Within TPSS, NbPd [P4/mmm] is found to have a DOS within ~0.2 eV of E_F of 0.776 states/eV per atom and an average band velocity magnitude at E_F of 5.299 10⁵ m/s. PtNiAgAl₃ [P4mm] (at the lattice parameters of PtNiCuAl₃) was studied in DFT-LDA, where its DOS within ~0.2 eV of E_F equals 0.273 states/eV per atom. Within DFT (PBEsol), TiAg₂Al [Fm3̄m] is found to have a DOS within ~0.2 eV of E_F of 0.561 states/eV per atom and an average band velocity magnitude at E_F of 4.029 10⁵ m/s. Within HISS, BiInSb₂Se₆ [Imm2] (remark: doubtful: this method may have relaxed the cell to another structure than the given one) is found to have a DOS within ~0.2 eV of E_F of 0.265 states/eV per atom. Ba₃MgO [Pm3̄m] was studied in LDA+SOC, where its DOS within ~0.2 eV of E_F equals 1.040 states/eV per atom. Ru₂GeAl [P4/mmm] (at the lattice parameters of Ru₂GeSn) was studied in optB86b-vdW, where its DOS within ~0.2 eV of E_F equals 0.655 states/eV per atom and its average band velocity magnitude at E_F equals 4.035 10⁵ m/s. Hf₄AuSiC₂ [P6̄m2] (at the lattice parameters of Ta₄AuSiC₂) was studied in DFT (r2SCAN), where its DOS within ~0.2 eV of E_F equals 0.392 states/eV per atom. ordered Cd₀.₂Zn₀.₈O [I4/mmm] was studied in DFT (PBEsol), where its DOS within ~0.2 eV of E_F equals 0.018 states/eV per atom, its Hill shear modulus equals 59.70 GPa, its aggregate Young's modulus Y (VRH) equals 160.3 GPa, its elastic stiffness coefficient c11 equals 252.5 GPa, its elastic stiffness coefficient c12 equals 114.5 GPa and its elastic stiffness coefficient c13 equals 137.6 GPa. Within DFT (PBEsol), InRh2Si [P4/mmm] is found to have a DOS within ~0.2 eV of E_F of 0.323 states/eV per atom, an average band velocity magnitude at E_F of 5.640 10⁵ m/s, a Hill shear modulus of 58.68 GPa, an aggregate Young's modulus Y (VRH) of 159.8 GPa, an elastic stiffness coefficient c11 of 350.9 GPa and an elastic stiffness coefficient c12 of 116.0 GPa. β-tin [I4₁/amd] ((100) in-plane biaxial strain of +1.2%) was studied in MS1, where its DOS within ~0.2 eV of E_F equals 0.453 states/eV per atom, its average band velocity magnitude at E_F equals 13.16 10⁵ m/s, its ΔE vs. the undeformed cell equals -1.633 meV/atom and its mean in-plane stress σ_∥ (positive = tensile) equals -0.172 GPa. CaPdAg [Imma] (at the lattice parameters of CaPdCu) was studied in DFT (PBEsol), where its DOS within ~0.2 eV of E_F equals 0.289 states/eV per atom, its free-carrier plasma energy averaged over all directions equals 4.484 eV and its ρ_0λ averaged over transport directions equals 17.80 10⁻¹⁶ Ω m². HfIrCu [Cmcm] (-2.25% biaxial strain in the (010) plane) was studied in rVV10, where its DOS within ~0.2 eV of E_F equals 0.516 states/eV per atom. Within LAK, NbO-type tungsten mononitride is found to have a DOS within ~0.2 eV of E_F of 0.238 states/eV per atom. Within DFT (r2SCAN), Sn₃Pb₅ [P4̄3m] is found to have a DOS within ~0.2 eV of E_F of 0.163 states/eV per atom. Within HSEsol, Sr₂AgAuCo₂Si₄ [C222] is found to have a DOS within ~0.2 eV of E_F of 0.294 states/eV per atom, a spin polarisation in the vicinity of the Fermi level of -11.14 % and a highest spin magnetic moment among all atomic sites of 1.973 Bohr magnetons. Within DFT (r2SCAN), Mn₄GaC [I422] (remark: not the ground state; doubtful) is found to have a DOS within ~0.2 eV of E_F of 0.976 states/eV per atom. V₆Mo [R3̄] was studied in BEEF-vdW, where its DOS within ~0.2 eV of E_F equals 1.528 states/eV per atom. PdNi₂AgIn₂ [Cmmm] was studied in DFT-LDA, where its DOS within ~0.2 eV of E_F equals 0.592 states/eV per atom. Within DFT (PBEsol), TiTaMnIr [F-43m] is found to have a DOS within ~0.2 eV of E_F of 1.107 states/eV per atom, an average band velocity magnitude at E_F of 2.769 10⁵ m/s, a spin polarisation in the vicinity of the Fermi level of 21.74 %, a Hill shear modulus of 52.89 GPa, an aggregate Young's modulus Y (VRH) of 148.2 GPa and an elastic stiffness coefficient c11 of 283.0 GPa. Within DFT (r2SCAN), NiCu₂Al [F4̄3m] (at the lattice parameters of PtCu₂Al) is found to have a DOS within ~0.2 eV of E_F of 0.423 states/eV per atom, an average band velocity magnitude at E_F of 7.939 10⁵ m/s and a highest spin magnetic moment among all atomic sites of 0.000 Bohr magnetons. YCoAl₅ [P4/mmm] (uniaxial strain ∥ [100]: +3%) was studied in r2SCAN+rVV10, where its DOS within ~0.2 eV of E_F equals 0.263 states/eV per atom, its ΔE vs. the undeformed cell equals 9.142 meV/atom and its axial stress under uniaxial loading (tensile positive) equals 5.789 GPa. MoPt3 [Pm-3m] was studied in DFT (r2SCAN), where its DOS within ~0.2 eV of E_F equals 0.717 states/eV per atom, its average band velocity magnitude at E_F equals 3.994 10⁵ m/s, its spin polarisation in the vicinity of the Fermi level equals 66.63 % and its highest spin magnetic moment among all atomic sites equals 1.702 Bohr magnetons. VSiC₂ [Pmn2₁] (at the lattice parameters of WSiC₂) was studied in DFT (PBEsol), where its DOS within ~0.2 eV of E_F equals 0.684 states/eV per atom, its spin polarisation in the vicinity of the Fermi level equals 18.40 % and its highest spin magnetic moment among all atomic sites equals 0.266 Bohr magnetons. Within DFT (PBEsol), HfNb3C4 [Cmmm] is found to have a DOS within ~0.2 eV of E_F of 0.348 states/eV per atom, a Hill shear modulus of 211.8 GPa, an aggregate Young's modulus Y (VRH) of 515.4 GPa, a Poisson's ratio from the Hill-averaged bulk and shear moduli of 0.217, a longitudinal wave speed c_L in a polycrystal of 7.937 km s⁻¹ and a shear sound speed (polycrystalline) of 4.773 km s⁻¹. Within revTPSS, Hf2TiVN2 [Pm] is found to have a DOS within ~0.2 eV of E_F of 0.462 states/eV per atom. TaNi2 [Fd-3m] was studied in HSEsol, where its DOS within ~0.2 eV of E_F equals 1.190 states/eV per atom. Cu3SbS4 [P-43m] (-1.2% uniaxial strain along [111]) was studied in optB88-vdW, where its DOS within ~0.2 eV of E_F equals 0.390 states/eV per atom, its ΔE vs. the undeformed cell equals 0.633 meV/atom and its axial stress under uniaxial loading (tensile positive) equals -0.818 GPa. Within DFT (r2SCAN), LaZrZn2Sb2 [P-3m1] is found to have a DOS within ~0.2 eV of E_F of 0.540 states/eV per atom, a free-carrier plasma energy averaged over all directions of 3.657 eV, an intraband plasma frequency ω_p (E ∥ ab) of 3.683 eV, a ħω_p,c of 3.606 eV, a ρ_0λ averaged over transport directions of 19.03 10⁻¹⁶ Ω m² and a ρλ figure of merit for basal-plane transport of 18.64 10⁻¹⁶ Ω m². MoRh [P4/mmm] was studied in HSE12s, where its DOS within ~0.2 eV of E_F equals 0.402 states/eV per atom and its average band velocity magnitude at E_F equals 8.997 10⁵ m/s. Within hybrid DFT (HSE06), Ta₂W₂CN₃ [P3m1] is found to have a DOS within ~0.2 eV of E_F of 0.212 states/eV per atom. Mg₃Ni₂Cu [Cmmm] was studied in hybrid DFT (HSE06) (remark: doubtful), where its DOS within ~0.2 eV of E_F equals 0.344 states/eV per atom. In₂GeS [R3̄m] (at the lattice parameters of In₂SiS) was studied in r2SCAN-L, where its DOS within ~0.2 eV of E_F equals 0.403 states/eV per atom and its average band velocity magnitude at E_F equals 7.740 10⁵ m/s.